Formula, Case, Functional, Remark, Result
gaseous SbH(NEtMe)2, name: bis(ethylmethylamido)hydridoantimony, G0W0@ωB97X-D3(BJ)//ωB97X-D3(BJ), -, "ionization energy of occupied level 1, counted from the highest, degenerate levels grouped 7.8 eV"
β-Ga2O3, "pair made of an interstitial H atom and the O self-interstitial, net spin 0 μB at charge +1 and 1 μB at charge 0", DD-r2SCAN, "a lower electronic state was found; one charge is never the lowest (negative U); one vibration describes it poorly; the host also self-traps holes; such barriers missed their lab check, and real ones can be far lower", "ΔE_b for hole capture, q = 0 (classical, from potential energy curves along the configuration coordinate) 0.01 eV"
the aqueous oxidation of the Ge-H bond of Ge(GeH3)3-H (a cluster model of germanium) by H2O2 with NH3, "3 further explicit waters, etchant at 1 mol/L, its parts already together, one-step oxidation", ωB97M-V/SMD//B3LYP-D4, this method missed its lab check, ΔE_elec of the reactant complex vs. separated reactants -32.2 kJ mol⁻¹; electronic energy of the product complex relative to the isolated reactants -388.9 kJ mol⁻¹
amorphous InZnO_x (In/Zn = 1/2), "O atom (bonded to 2 In and 2 Zn; to 2 In and 1 Zn without the defect; 3.53 Å from the defect) at interstitial H (charge +1; as a hydroxyl; nearest metals Zn at 2.3 Å, Zn at 2.5 Å, In at 2.7 Å, In at 2.7 Å and In at 2.7 Å)", LAK on r2SCAN geometries, such values missed their lab check; a learned potential made the glass, ¹⁷O quadrupolar coupling constant C_Q -2.43 MHz